Computed values

* tantalum metal (I4/mmm): DFT (LDA) average DOS within approximately ±0.4 eV of the Fermi level 1.085 states/eV per atom
* Mg14ZnGa (Amm2): revTPSS average DOS within approximately ±0.4 eV of the Fermi level 0.372 states/eV per atom
* TaNb5N6 (P-62m), biaxially strained by -0.8% in the (0001) plane: DFT (r2SCAN) average DOS within approximately ±0.4 eV of the Fermi level 0.169 states/eV per atom
* NbW3S6Se2 (P3m1): DFT (LDA) average DOS within approximately ±0.4 eV of the Fermi level 0.193 states/eV per atom
* TiTaNb5N7 (I4mm), applied [001]–[100] shear of +3.6%: DFT (r2SCAN) average DOS within approximately ±0.4 eV of the Fermi level 0.432 states/eV per atom
* HfZrTaN3 (P3m1), at 10 GPa: DFT (r2SCAN) average DOS within approximately ±0.4 eV of the Fermi level 0.337 states/eV per atom
* Co2Ir (I4/mmm), P = 10 GPa: DFT (PBE) average DOS within approximately ±0.4 eV of the Fermi level 1.287 states/eV per atom, highest spin magnetic moment among all atomic sites 1.430 Bohr magnetons
* W3NbS8 (P-6m2), +3% equibiaxial strain in (0001), other strain components zero: DFT (PBE) (remark: doubtful) average DOS within approximately ±0.4 eV of the Fermi level 0.191 states/eV per atom
* BaFeO3 (Pm-3m), spins alternating (110) planes: DFT (PBEsol) average DOS within approximately ±0.4 eV of the Fermi level 0.285 states/eV per atom, highest spin magnetic moment among all atomic sites 2.742 Bohr magnetons, ΔE relative to the FM-initialized calculation 128.3 meV per Fe atom
* diiron arsenide (P4/nmm): DFT (PBE) average DOS within approximately ±0.4 eV of the Fermi level 0.954 states/eV per atom, highest spin magnetic moment among all atomic sites 1.905 Bohr magnetons; vs observed: ordered moment 1.28 μB (Cu2Sb type, for Fe, site M(I))
* Al6N5Sb (P3m1): DFT (PBE) (remark: doubtful) average DOS within approximately ±0.4 eV of the Fermi level 0.107 states/eV per atom
* Ba2Au3Sb3O8 (R32), at 7.5 GPa: PW91 average DOS within approximately ±0.4 eV of the Fermi level 0.348 states/eV per atom
* CuIn5O8 (F-43m), +1.5% uniaxial deformation along [001], cell otherwise fixed: DFT (PBE) average DOS within approximately ±0.4 eV of the Fermi level 0.235 states/eV per atom, strain energy per atom 1.433 meV per atom, σ (uniaxial, tension positive) 2.529 GPa
* Nb3Si (P42/n), using the Zr3Si cell parameters: DFT (PBEsol) average DOS within approximately ±0.4 eV of the Fermi level 0.861 states/eV per atom
* Hf2S2SeTe (Cm), applied [010]–[100] shear of +0.75%: DFT (LDA) average DOS within approximately ±0.4 eV of the Fermi level 0.184 states/eV per atom, strain energy per atom 0.074 meV per atom, tangential stress 0.140 GPa
* TiSnSe4 (Pmn21): DFT (PBEsol) average DOS within approximately ±0.4 eV of the Fermi level 0.398 states/eV per atom
* Al3B3N4Sb2 (P3m1): revTPSS (remark: doubtful) average DOS within approximately ±0.4 eV of the Fermi level 0.165 states/eV per atom
* Mo3ReS6Se2 (P3m1), biaxially strained by +4.5% in the (0001) plane: optB86b-vdW (remark: doubtful) average DOS within approximately ±0.4 eV of the Fermi level 0.292 states/eV per atom
* Sn2Si4C3Ge3 (Cm), biaxially strained by -1.2% in the (010) plane: SCAN average DOS within approximately ±0.4 eV of the Fermi level 0.112 states/eV per atom
* Pb2Si6CGe7 (P3m1), P = 1.5 GPa: DFT (PBE) average DOS within approximately ±0.4 eV of the Fermi level 0.199 states/eV per atom
* ScAl6C2Te2 (Pm), on the lattice of ScRh6C2Te2: DFT (PBEsol) average DOS within approximately ±0.4 eV of the Fermi level 0.285 states/eV per atom
* PbSiGe2 (P3m1), using the SnSiGe2 cell parameters: LAK average DOS within approximately ±0.4 eV of the Fermi level 0.098 states/eV per atom
* Ni2PBr (P-6m2), using the Cu2PBr cell parameters: rev-vdW-DF2 average DOS within approximately ±0.4 eV of the Fermi level 1.014 states/eV per atom, DOS spin polarization near EF -41.36 %, highest spin magnetic moment among all atomic sites 0.928 Bohr magnetons
* Ti4V3MoN4 (Pmm2): DFT (LDA) average DOS within approximately ±0.4 eV of the Fermi level 0.685 states/eV per atom